At the level of a mean-field microkinetic model on rev-vdW-DF2 (worse than guessing on published processes), thermal ALD of Ir on Ir(111) from IrCp(CO)2, then NH3, then H2 (doses: 10 Pa for 2 s then 100 Pa for 10 s then 100 Pa for 10 s, with 5 s purges) (remark: this model missed its lab check; the precursor already loosens a ligand as it lands; the model has no sink for the precursor's carbon, so any that stays limits growth; no growth of Ir, with solid C favoured; that may be false, as this functional puts deposition too far uphill) shows a net GPC (Ir, 200 °C) of 0.0053 atoms/nm².